formula, symmetry, case, theory, remark, result
beta-silicon nitride, -, "missing nitrogen atom complexed with a phosphorus atom occupying a silicon lattice site (v_N–P_Si), charge +1, spin 1/2, on the N site with 3 Si at a mean 1.74 Å, about C1 symmetry, nucleus: N with 1 P at 1.68 Å and 2 Si at 1.76 to 1.77 Å, 1.68 Å from the atom with the most spin", HSE, this charge is never the stable one, ¹⁴N Fermi contact hyperfine constant 11.4 MHz; ¹⁴N anisotropic hyperfine constant b (A∥ = a + 2b) 4.10 MHz; ¹⁴N nuclear quadrupole coupling constant -2.87 MHz; asymmetry of the EFG tensor 0.70; N↑ − N↓ in the atom's Voronoi cell 0.071 electrons; PAW-sphere s spin population of the atom 0.005 electrons
wurtzite AlN, P63mc, "interstitial Al, charge +2, spin 1/2, about C3v symmetry, nucleus: N with 4 Al at 1.88 to 1.90 Å, 2.71 Å from the atom with the most spin, mean of 3 alike", r²SCAN on HSE06 geometries, this charge is never the stable one; in a test radical the isotropic part was over 25% off the all-electron value, ¹⁴N Fermi contact hyperfine constant 34.9 MHz; ¹⁴N anisotropic hyperfine constant b (A∥ = a + 2b) 3.83 MHz